scalar-relativistic LDA gives the Rh–Re pair (neutral atoms, isolated) (lowest-energy electronic solution found, vs. two non-interacting atoms) (remark: not checked against measurements) a pair potential V(r) at r = 0.4 Å of 7604.1 eV, a pair potential V(r) at r = 0.45 Å of 5265.6 eV, a pair potential V(r) at r = 0.5 Å of 3715.2 eV, a pair potential V(r) at r = 0.6 Å of 1994.6 eV, a pair potential V(r) at r = 0.7 Å of 1137.4 eV and a pair potential V(r) at r = 0.8 Å of 659.1 eV.
scalar-relativistic Hartree-Fock gives the Cu–In pair (neutral atoms, isolated) (lowest-energy electronic solution found, vs. two non-interacting atoms) (remark: not checked against measurements) a pair potential V(r) at r = 0.7 Å of 651.9 eV, a pair potential V(r) at r = 0.8 Å of 400.1 eV, a pair potential V(r) at r = 0.9 Å of 253.5 eV, a pair potential V(r) at r = 1 Å of 162.9 eV, a pair potential V(r) at r = 1.1 Å of 103.7 eV and a pair potential V(r) at r = 1.2 Å of 65.63 eV.
scalar-relativistic r2SCAN predicts that the La–Lu pair (neutral atoms, isolated) (lowest-energy electronic solution found, vs. two non-interacting atoms) (remark: not checked against measurements; r2SCAN's free La atom has a configuration that isn't the lowest in CCSD(T)) has a pair potential V(r) at r = 1.1 Å of 186.6 eV, a pair potential V(r) at r = 1.2 Å of 121.7 eV, a pair potential V(r) at r = 1.3 Å of 79.81 eV, a pair potential V(r) at r = 1.4 Å of 52.26 eV, a pair potential V(r) at r = 1.5 Å of 34.22 eV and a pair potential V(r) at r = 1.6 Å of 22.34 eV.
scalar-relativistic PBE0 gives the F–Lu pair (neutral atoms, isolated) (lowest-energy electronic solution found, vs. two non-interacting atoms) (remark: not checked against measurements) a pair potential V(r) at r = 1.1 Å of 30.77 eV, a pair potential V(r) at r = 1.2 Å of 16.29 eV, a pair potential V(r) at r = 1.3 Å of 6.901 eV, a pair potential V(r) at r = 1.4 Å of 0.840 eV, a pair potential V(r) at r = 1.5 Å of -2.961 eV and a pair potential V(r) at r = 1.6 Å of -5.232 eV.
scalar-relativistic LDA gives the Cl–Pd pair (neutral atoms, isolated) (lowest-energy electronic solution found, vs. two non-interacting atoms) (remark: not checked against measurements) a pair potential V(r) at r = 0.6 Å of 807.9 eV, a pair potential V(r) at r = 0.7 Å of 487.4 eV, a pair potential V(r) at r = 0.8 Å of 288.6 eV, a pair potential V(r) at r = 0.9 Å of 170.7 eV, a pair potential V(r) at r = 1 Å of 103.0 eV and a pair potential V(r) at r = 1.1 Å of 63.14 eV.
scalar-relativistic MP2 predicts that the Be–Ni pair (neutral atoms, isolated) (lowest-energy electronic solution found, vs. two non-interacting atoms) (remark: not checked against measurements) has a pair potential V(r) at r = 0.1 Å of 8025.6 eV, a pair potential V(r) at r = 0.125 Å of 5604.0 eV, a pair potential V(r) at r = 0.15 Å of 4092.6 eV, a pair potential V(r) at r = 0.2 Å of 2350.1 eV, a pair potential V(r) at r = 0.25 Å of 1440.5 eV and a pair potential V(r) at r = 0.3 Å of 933.0 eV.
scalar-relativistic MP2 predicts that the Rb–Ta pair (neutral atoms, isolated) (lowest-energy electronic solution found, vs. two non-interacting atoms) (remark: not checked against measurements) has a pair potential V(r) at r = 0.6 Å of 1659.3 eV, a pair potential V(r) at r = 0.7 Å of 934.9 eV, a pair potential V(r) at r = 0.8 Å of 561.8 eV, a pair potential V(r) at r = 0.9 Å of 349.8 eV and a pair potential V(r) at r = 1 Å of 222.7 eV.
scalar-relativistic ωB97M-V predicts that the Xe–Re pair (neutral atoms, isolated) (lowest-energy electronic solution found, vs. two non-interacting atoms) (remark: not checked against measurements) has a pair potential V(r) at r = 0.4 Å of 8620.7 eV, a pair potential V(r) at r = 0.45 Å of 5978.2 eV, a pair potential V(r) at r = 0.5 Å of 4293.1 eV, a pair potential V(r) at r = 0.6 Å of 2376.8 eV, a pair potential V(r) at r = 0.7 Å of 1372.6 eV and a pair potential V(r) at r = 0.8 Å of 818.1 eV.
scalar-relativistic Hartree-Fock gives the K + K system (two neutral atoms in free space) (lowest-energy electronic solution found, vs. two non-interacting atoms) (remark: not checked against measurements) a pair potential V(r) at r = 1.1 Å of 75.48 eV, a pair potential V(r) at r = 1.2 Å of 55.94 eV, a pair potential V(r) at r = 1.3 Å of 41.38 eV, a pair potential V(r) at r = 1.4 Å of 30.76 eV, a pair potential V(r) at r = 1.5 Å of 22.81 eV and a pair potential V(r) at r = 1.6 Å of 16.85 eV.
scalar-relativistic Hartree-Fock gives an isolated pair of neutral P and Hg atoms (lowest electronic state found, relative to the separate atoms) (remark: not checked against measurements) a pair potential V(r) at r = 2 Å of 2.791 eV, a pair potential V(r) at r = 2.2 Å of 1.327 eV, a pair potential V(r) at r = 2.4 Å of 0.722 eV and a pair potential V(r) at r = 2.6 Å of 0.479 eV.
scalar-relativistic LDA gives the Si–Co pair (neutral atoms, isolated) (lowest-energy electronic solution found, vs. two non-interacting atoms) (remark: not checked against measurements) a pair potential V(r) at r = 0.2 Å of 7223.3 eV, a pair potential V(r) at r = 0.25 Å of 4598.8 eV, a pair potential V(r) at r = 0.3 Å of 3001.8 eV, a pair potential V(r) at r = 0.35 Å of 2026.9 eV, a pair potential V(r) at r = 0.4 Å of 1415.3 eV and a pair potential V(r) at r = 0.45 Å of 1014.2 eV.
scalar-relativistic r2SCAN predicts that the Bi + Bi system (two neutral atoms in free space) (lowest-energy electronic solution found, vs. two non-interacting atoms) (remark: not checked against measurements) has a pair potential V(r) at r = 0.45 Å of 8768.0 eV, a pair potential V(r) at r = 0.5 Å of 6187.0 eV, a pair potential V(r) at r = 0.6 Å of 3353.7 eV, a pair potential V(r) at r = 0.7 Å of 1951.8 eV, a pair potential V(r) at r = 0.8 Å of 1183.0 eV and a pair potential V(r) at r = 0.9 Å of 739.1 eV.
scalar-relativistic r2SCAN gives the C–Pb pair (neutral atoms, isolated) (lowest-energy electronic solution found, vs. two non-interacting atoms) (remark: not checked against measurements) a pair potential V(r) at r = 0.2 Å of 7786.8 eV, a pair potential V(r) at r = 0.25 Å of 4850.2 eV, a pair potential V(r) at r = 0.3 Å of 3180.6 eV, a pair potential V(r) at r = 0.35 Å of 2153.9 eV, a pair potential V(r) at r = 0.4 Å of 1511.7 eV and a pair potential V(r) at r = 0.45 Å of 1094.4 eV.
scalar-relativistic r2SCAN gives an isolated pair of neutral Be and Ca atoms (lowest electronic state found, relative to the separate atoms) (remark: not checked against measurements) a pair potential V(r) at r = 1.3 Å of 9.043 eV, a pair potential V(r) at r = 1.4 Å of 6.745 eV, a pair potential V(r) at r = 1.5 Å of 5.157 eV, a pair potential V(r) at r = 1.6 Å of 3.983 eV, a pair potential V(r) at r = 1.8 Å of 2.361 eV and a pair potential V(r) at r = 2 Å of 1.396 eV.
scalar-relativistic r2SCAN predicts that the O–Ta pair (neutral atoms, isolated) (lowest-energy electronic solution found, vs. two non-interacting atoms) (remark: not checked against measurements; lacks spin-orbit coupling, which matters here) has a pair potential V(r) at r = 0.8 Å of 142.7 eV, a pair potential V(r) at r = 0.9 Å of 79.16 eV, a pair potential V(r) at r = 1 Å of 43.00 eV, a pair potential V(r) at r = 1.1 Å of 21.62 eV, a pair potential V(r) at r = 1.2 Å of 8.406 eV and a pair potential V(r) at r = 1.3 Å of 0.339 eV.
scalar-relativistic PBE0 gives the Si–In pair (neutral atoms, isolated) (lowest-energy electronic solution found, vs. two non-interacting atoms) (remark: not checked against measurements) a pair potential V(r) at r = 2 Å of 0.024 eV and a pair potential V(r) at r = 2.2 Å of -1.551 eV.
scalar-relativistic r2SCAN predicts that the P–Sc pair (neutral atoms, isolated) (lowest-energy electronic solution found, vs. two non-interacting atoms) (remark: not checked against measurements) has a pair potential V(r) at r = 0.45 Å of 962.4 eV, a pair potential V(r) at r = 0.5 Å of 719.7 eV, a pair potential V(r) at r = 0.6 Å of 435.0 eV, a pair potential V(r) at r = 0.7 Å of 284.2 eV, a pair potential V(r) at r = 0.8 Å of 187.6 eV and a pair potential V(r) at r = 0.9 Å of 119.5 eV.
scalar-relativistic MP2 predicts that the Na–Ir pair (neutral atoms, isolated) (lowest-energy electronic solution found, vs. two non-interacting atoms) (remark: not checked against measurements; lacks spin-orbit coupling, which matters here) has a pair potential V(r) at r = 1.5 Å of 9.768 eV, a pair potential V(r) at r = 1.6 Å of 6.555 eV, a pair potential V(r) at r = 1.8 Å of 2.060 eV, a pair potential V(r) at r = 2 Å of -0.122 eV and a pair potential V(r) at r = 2.2 Å of -1.216 eV.
scalar-relativistic r2SCAN predicts that the Li–Be pair (neutral atoms, isolated) (lowest-energy electronic solution found, vs. two non-interacting atoms) (remark: not checked against measurements) has a pair potential V(r) at r = 0.6 Å of 33.40 eV, a pair potential V(r) at r = 0.7 Å of 21.52 eV, a pair potential V(r) at r = 0.8 Å of 14.88 eV, a pair potential V(r) at r = 0.9 Å of 10.95 eV, a pair potential V(r) at r = 1 Å of 8.441 eV and a pair potential V(r) at r = 1.1 Å of 6.699 eV.
scalar-relativistic CCSD(T) gives the I–Ba pair (neutral atoms, isolated) (lowest-energy electronic solution found, vs. two non-interacting atoms) (remark: not checked against measurements; less sure, as one determinant describes the pair poorly) a pair potential V(r) at r = 0.8 Å of 820.5 eV.
scalar-relativistic Hartree-Fock predicts that the Zr–Pb pair (neutral atoms, isolated) (lowest-energy electronic solution found, vs. two non-interacting atoms) (remark: not checked against measurements; lacks spin-orbit coupling, which matters here) has a pair potential V(r) at r = 1.1 Å of 193.5 eV, a pair potential V(r) at r = 1.2 Å of 130.6 eV, a pair potential V(r) at r = 1.3 Å of 89.65 eV, a pair potential V(r) at r = 1.4 Å of 62.25 eV, a pair potential V(r) at r = 1.5 Å of 43.30 eV and a pair potential V(r) at r = 1.6 Å of 30.05 eV.
scalar-relativistic ωB97M-V predicts that the Kr–Cd pair (neutral atoms, isolated) (lowest-energy electronic solution found, vs. two non-interacting atoms) (remark: not checked against measurements) has a pair potential V(r) at r = 0.7 Å of 865.7 eV, a pair potential V(r) at r = 0.8 Å of 532.3 eV, a pair potential V(r) at r = 0.9 Å of 326.8 eV, a pair potential V(r) at r = 1 Å of 204.5 eV, a pair potential V(r) at r = 1.1 Å of 131.9 eV and a pair potential V(r) at r = 1.2 Å of 87.46 eV.
scalar-relativistic r2SCAN gives the Rh–Pb pair (neutral atoms, isolated) (lowest-energy electronic solution found, vs. two non-interacting atoms) (remark: not checked against measurements; lacks spin-orbit coupling, which matters here) a pair potential V(r) at r = 1.1 Å of 198.9 eV, a pair potential V(r) at r = 1.2 Å of 129.6 eV, a pair potential V(r) at r = 1.3 Å of 84.78 eV, a pair potential V(r) at r = 1.4 Å of 54.63 eV, a pair potential V(r) at r = 1.5 Å of 34.27 eV and a pair potential V(r) at r = 1.6 Å of 20.86 eV.
scalar-relativistic MP2 predicts that the H–Nb pair (neutral atoms, isolated) (lowest-energy electronic solution found, vs. two non-interacting atoms) (remark: not checked against measurements) has a pair potential V(r) at r = 0.05 Å of 7832.9 eV, a pair potential V(r) at r = 0.07 Å of 4904.6 eV, a pair potential V(r) at r = 0.1 Å of 2874.2 eV, a pair potential V(r) at r = 0.125 Å of 1996.6 eV, a pair potential V(r) at r = 0.15 Å of 1449.4 eV and a pair potential V(r) at r = 0.2 Å of 841.7 eV.